DFT results

Q: What does r2SCAN, harmonic give for CuHfAsSe (space group P3m1, No. 156) (element: Cu)?
A: The single-axis r.m.s. atomic displacement √⟨u²⟩ of Cu at T = 298 K (r2SCAN meta-GGA) is 0.094 Å.